Q: What does DFT-PBEsol give for asymmetric Σ17 GB (1 -5 5)∥(-7 -1 1) in bcc Mo, θ = 61.9°, with C on an interstitial site (site 3 of 64, sorted from most to least stable with an ML potential, 0.71 solute atoms nm⁻²) (remark: not checked against measurements)?
A: The segregation energy E_seg, referenced to the lowest-energy site in bulk Mo (negative means segregation is favorable) is -1.82 eV.